BaHf₃V₈O₂₄ (No. 2), element: V; PBEsol+U+V (U and V by linear response); maximum local magnetic moment (PBEsol+U+V) 0.73 μB
Mn2TiO5 (Cmcm), element: Mn; PBEsol+U+V (U and V by linear response); maximum local magnetic moment (PBEsol+U+V) 3.30 μB
CoHf₄(AsO₄)₆ (No. 148), element: Co; PBEsol+U+V (U and V by linear response); maximum local magnetic moment (PBEsol+U+V) 2.69 μB